First-principles data

crystal & space group & theory & G-modulus [GPa] & tensile modulus [GPa] & Poisson's ratio σ & volumetric mass density [g cm⁻³] & incompressibility K [GPa] & A^U \\
\hline
Sn2Ga3Ni5 & Cmcm & r²SCAN & 69.4 & 180 & 0.30 & 8.72 & 145 & 0.06 \\
Ca2Ir4GeSi3 & P-4m2 & r²SCAN & 51.4 & 139 & 0.36 & 9.83 & 163 & 0.26 \\